Computed values

ordered In₀.₈Ga₀.₂N(010) (Cmc2₁) was studied in r2SCAN meta-GGA, where its ionization energy equals 5.3 eV. Cd₃GeO₅(101) (P4/nmm) was studied in r2SCAN meta-GGA, where its ionization energy equals 6.2 eV. Within r2SCAN meta-GGA, Bi₂GeO₅(310) (Cmc2₁) is found to have an ionization energy of 6.4 eV. LaYScAlO₆(112) (P1̄) was studied in r2SCAN meta-GGA, where its ionization energy equals 6.2 eV.